{"formula": "aqueous conversion of [Co(C7H6N2)(H2O)5]²⁺ (octahedral, quartet, ligand bound by 1 ring N, protonated at ring N) to [Co(C7H6N2)(H2O)4]²⁺ (trigonal bipyramidal, quartet, ligand bound by 1 ring N, protonated at ring N)", "case": "balanced by liquid water; ligand, in any protonation state: benzimidazole", "xc": "LC-ωPBE-D3(BJ)/SMD//B3LYP-D4 with no outer waters", "remark": "not checked against measurements", "standard-state Gibbs free energy change (25 °C) [kJ/mol]": 11.9}